Computed values

With r2SCAN, we obtain for CaAlSiN₃ (space group P2₁) an effective mass of electrons of 1.12 mₑ. Calculations on the cesium scandium oxide CsScO₂ (space group P6₃/mmc) with r²SCAN+SOC yield an effective mass of electrons of 0.43 mₑ. Calculations on PbCd₂Se₂S (space group Cm) with rev-vdW-DF2 yield an effective mass of electrons of 0.43 mₑ. Calculations on the calcium niobium oxide Ca₄Nb₂O₉ (space group P6₃/m) with r²SCAN+D3(BJ) yield an effective mass of electrons of 2.08 mₑ. Calculations on the strontium aluminum carbide SrAl₂C₂ (space group P3̄m1) with r²SCAN+SOC yield an effective mass of electrons of 0.36 mₑ. Calculations on CsRbMg2Bi2 (space group P4mm) with HISS+SOC yield an effective mass of electrons of 0.08 mₑ. Calculations on intermetallic MgZrIrIn (space group F4̄3m) with PBEsol yield an effective mass of electrons of 1.05 mₑ. Calculations on In3Ga5P2As6 (space group R3m) with r²SCAN+rVV10 yield an effective mass of electrons of 0.04 mₑ. With optB88-vdW, we obtain for LiCuSc2Te4 (space group I-42m) an effective mass of electrons of 1.28 mₑ. With PBEsol, we obtain for the rubidium potassium selenide RbKSe (space group F4̄3m) an effective mass of electrons of 0.31 mₑ. With r2SCAN, we obtain for RbAlPH (space group P6₃mc) an effective mass of electrons of 0.43 mₑ. Calculations on the barium osmium bismuth oxide Ba₂OsBiO₆ (space group R3̄) with r²SCAN+SOC (remark: not the ground state) yield an effective mass of electrons of 0.47 mₑ. With MS0, we obtain for Sr₂GeSe₃ (space group P3̄m1) an effective mass of electrons of 0.29 mₑ. With r2SCAN, we obtain for MgCdGe2As4 (space group I-4) an effective mass of electrons of 0.06 mₑ. With PBEsol, we obtain for LaSeCl (space group F4̄3m) (remark: doubtful) an effective mass of electrons of 0.96 mₑ. With r²SCAN+D3(BJ), we obtain for Na2PdH6 (space group Fm-3m) an effective mass of electrons of 0.42 mₑ. Calculations on the calcium magnesium sulfide CaMg₂S₃ (space group Immm) with PBEsol yield an effective mass of electrons of 0.44 mₑ. With r2SCAN, we obtain for RbNa2BiBr6 (space group R3) an effective mass of electrons of 1.30 mₑ. Calculations on LaTaN₂O (space group Fmm2) with PBEsol yield an effective mass of electrons of 0.36 mₑ. Calculations on BiN2F5 (space group Immm) with HSE06+D3(BJ) yield an effective mass of electrons of 1.40 mₑ. Calculations on La₄Se₃SCl₄ (space group Pm) with HSE06 yield an effective mass of electrons of 0.58 mₑ. With r2SCAN, we obtain for the cadmium mercury zinc sulfide CdHgZn₆S₈ (space group P3m1) an effective mass of electrons of 0.22 mₑ. Calculations on CsCa2TaO5 (space group Immm) with HSE06 yield an effective mass of electrons of 0.86 mₑ. Calculations on KNa2PO3S (space group Cm) with LDA yield an effective mass of electrons of 0.41 mₑ.